Pca2_1 HfO₂ (101) slab in vacuum (8 cation layers), polar axis c, 1×2 cell, with 1 × (O²⁻ added on the positive face and O²⁻ taken off on the negative face) per 73 Å² cell
functional: r²SCAN+rVV10
remark: not checked against measurements; the k-mesh can miss a band edge
EA (bulk band edge, positive polar face): 2.27 eV
E_vac − E_CBM(bulk) at the negative polar face: 1.64 eV